Q: What does HSE06 on r2SCAN geometries give for a Zn atom (neighbours O at 1.89, 1.94, 1.97 and 2.22 Å; nearest metal Zn at 2.92 Å; 6.52 Å from the defect) at an O vacancy holding one H (charge 0; as H on metal; the missing O was bonded to 2 Ga and 1 Zn; nearest metals Ga at 1.7 Å, Zn at 2.0 Å, Ga at 2.9 Å, Zn at 3.0 Å and Zn at 3.3 Å) in non-crystalline Ga-Zn oxide of metal composition Ga:Zn = 1:5 (remark: a learned potential made the glass; it may ionize in a larger cell; this form is never the stable one in HSE06)?
A: The integrated s spin density within the atom's PAW sphere is 0.004 electrons, the p-orbital spin population in the atom's PAW sphere is 0.002 electrons and the d-orbital spin population in the atom's PAW sphere is 0.001 electrons.

Task: estimate the LAK on r2SCAN geometries result for an In atom (neighbours O at 2.02, 2.07, 2.10, 2.29 and 2.37 Å; nearest metal Zn at 2.78 Å; 2.72 Å from the defect) at an O vacancy with one H 3.6 Å away (charge 0; as H on metal; the missing O was bonded to 3 In; the metals nearest to the vacant site are In at 2.0 Å, In at 2.0 Å, In at 2.7 Å, In at 3.4 Å and In at 3.5 Å) in amorphous In-Zn oxide (In:Zn = 2:1) (remark: a learned potential made the glass; it may ionize in a larger cell; this form is never the stable one in HSE06).
Answer: integrated s spin density within the atom's PAW sphere -0.003 electrons, p-orbital spin population in the atom's PAW sphere 0.000 electrons and d-orbital spin population in the atom's PAW sphere 0.005 electrons

Task: estimate the HSE06 on r2SCAN geometries result for a Zn atom (neighbours O at 1.90, 1.96 and 1.98 Å; nearest metal Zn at 2.69 Å; 1.9 Å from the defect) at an O vacancy holding one H (charge 0; as H on metal; the missing O was bonded to 1 Ga and 3 Zn; nearest metals Zn at 1.5 Å, Zn at 1.9 Å, Zn at 2.3 Å, Ga at 2.5 Å and In at 3.6 Å) in amorphous In-Ga-Zn oxide (In:Ga:Zn = 1:3:6) (remark: a learned potential made the glass; it may ionize in a larger cell; this form is never the stable one in HSE06).
Answer: integrated s spin density within the atom's PAW sphere 0.057 electrons, p-orbital spin population in the atom's PAW sphere 0.060 electrons and d-orbital spin population in the atom's PAW sphere 0.013 electrons

Q: What does LAK on r2SCAN geometries give for an In atom (neighbours O at 2.09, 2.14, 2.22, 2.22, 2.37 and 2.42 Å; nearest metal Ga at 3.03 Å; 4.07 Å from the defect) at an O vacancy with one H 2.9 Å away (charge 0; as H on metal; the missing O was bonded to 3 In and 1 Ga; the metals nearest to the vacant site are In at 1.8 Å, In at 2.2 Å, Ga at 2.2 Å, In at 3.4 Å and In at 3.6 Å) in InGaZnO4 in the amorphous state (remark: a learned potential made the glass; it may ionize in a larger cell; this form is never the stable one in HSE06)?
A: The integrated s spin density within the atom's PAW sphere is 0.002 electrons, the p-orbital spin population in the atom's PAW sphere is 0.001 electrons and the d-orbital spin population in the atom's PAW sphere is 0.000 electrons.